Formula, Symmetry, Case, Functional, Result
SrRu₂IrGa₄, R3̄m, "neutral ruthenium antisite on the strontium site, calculated in a cell of 32 atoms", r2SCAN, density of states N(E) averaged over approximately E_F ± 0.4 eV 0.586 states/eV per atom
Au4Cu2Li3, C2/m, -, r2SCAN, density of states N(E) averaged over approximately E_F ± 0.4 eV 0.243 states/eV per atom; Hill-averaged shear modulus G_H 31.13 GPa; Hill Young's modulus E_H 83.99 GPa; ν_H 0.349; longitudinal sound velocity v_l (polycrystalline) 3.383 km s⁻¹; aggregate shear-wave velocity V_S 1.630 km s⁻¹
WMoAl2, P4mm, "neutral Mo vacancy, 32-atom cell", r2SCAN+SOC, density of states N(E) averaged over approximately E_F ± 0.4 eV 0.455 states/eV per atom
TaRuCo₂, I4/mmm, -, BEEF-vdW, density of states N(E) averaged over approximately E_F ± 0.4 eV 1.079 states/eV per atom
Ni₂Si₃, P6₃/mmc, "cobalt substituting for nickel, sublattice concentration 1/12", PBEsol, density of states N(E) averaged over approximately E_F ± 0.4 eV 0.292 states/eV per atom
Sc5Ir3, P-1, -, MS-B86bl, density of states N(E) averaged over approximately E_F ± 0.4 eV 0.687 states/eV per atom
HfNbV₂O₈, Cm, -, r2SCAN, density of states N(E) averaged over approximately E_F ± 0.4 eV 0.088 states/eV per atom; spin polarization near the Fermi level 99.54 %; largest single-site spin moment (m_max) 1.300 Bohr magnetons
SrCo2GeN, Cmcm, "neutral Co vacancy, 30-atom cell", WC, density of states N(E) averaged over approximately E_F ± 0.4 eV 0.636 states/eV per atom; spin polarization near the Fermi level 1.54 %; total spin magnetic moment of the cell 1.214 Bohr magnetons; largest single-site spin moment (m_max) 0.833 Bohr magnetons
tetragonal Ba₂CaReO₆, -, "tantalum substituting for rhenium, sublattice concentration 1/4", HSE06, density of states N(E) averaged over approximately E_F ± 0.4 eV 0.285 states/eV per atom
Hf4Zr3Ti, Pmn21, -, r2SCAN-L, density of states N(E) averaged over approximately E_F ± 0.4 eV 1.046 states/eV per atom
AlB2-type HfB2, P6/mmm, "Cd substituting for Hf, 1 in 8", rev-vdW-DF2, density of states N(E) averaged over approximately E_F ± 0.4 eV 0.126 states/eV per atom
B2 RhAl, Pm-3m, "Bi substituting for Al, 1 in 16", WC, density of states N(E) averaged over approximately E_F ± 0.4 eV 0.492 states/eV per atom
Y₄CS₃, I4/mmm, "chlorine substituting for sulfur (site 1 of 2), sublattice concentration 1/12", HSE06, density of states N(E) averaged over approximately E_F ± 0.4 eV 0.268 states/eV per atom
ScZr2In3, Cmmm, "Lu substituting for Sc, 1 in 6", HSE06, density of states N(E) averaged over approximately E_F ± 0.4 eV 0.609 states/eV per atom
Cu₂Ni₃Ge₂, R3̄m, -, PBEsol, density of states N(E) averaged over approximately E_F ± 0.4 eV 0.468 states/eV per atom
Ca₂Pt₄CuGe₃, P4̄m2, "neutral vacant platinum site (site 3 of 3), calculated in a cell of 30 atoms", optB88-vdW, density of states N(E) averaged over approximately E_F ± 0.4 eV 0.485 states/eV per atom
Ti₃VAl₂C₂, P3̄m1, -, mBEEF, density of states N(E) averaged over approximately E_F ± 0.4 eV 0.424 states/eV per atom
BaPtIrGe₂, I4̄m2, -, r2SCAN, density of states N(E) averaged over approximately E_F ± 0.4 eV 0.409 states/eV per atom
Sn4Cd3HgS8, P-3m1, -, vdW-DF-C09, density of states N(E) averaged over approximately E_F ± 0.4 eV 0.220 states/eV per atom
ScZr₃Pd₁₂, P4/mmm, "neutral zirconium antisite on the palladium site (site 1 of 5), calculated in a cell of 32 atoms", PBEsol, density of states N(E) averaged over approximately E_F ± 0.4 eV 0.325 states/eV per atom
Ti₅NbC₂N₄, P3m1, "neutral vacant nitrogen site (site 2 of 4), calculated in a cell of 48 atoms", HSE06, density of states N(E) averaged over approximately E_F ± 0.4 eV 0.275 states/eV per atom
CoNiP, P4/nmm, -, vdW-DF2, density of states N(E) averaged over approximately E_F ± 0.4 eV 0.392 states/eV per atom
TaNi₇As₂, I4/mmm, -, HISS, density of states N(E) averaged over approximately E_F ± 0.4 eV 0.500 states/eV per atom
Al₈C₃N₄, R3̄m, "silver substituting for aluminum (next to 3 C), sublattice concentration 1/24", r2SCAN+SOC, density of states N(E) averaged over approximately E_F ± 0.4 eV 0.110 states/eV per atom